{"formula": "Ga3Se2S", "case": "sheet, +1.5% biaxial strain in its plane", "xc": "HSE06@PBE", "VBM depth below vacuum [eV]": 6.37}